| Formula | Symmetry | Method | E_f [eV atom⁻¹] | expt. |
|---|---|---|---|---|
| Al12Mg16Mo | R3m | r2SCAN meta-GGA | 0.01 | - |
| InAsO4 | I41/a | r2SCAN meta-GGA | -1.58 | InAsO4 (phase not stated): formation enthalpy -233.8 kcal/mol (298 K) |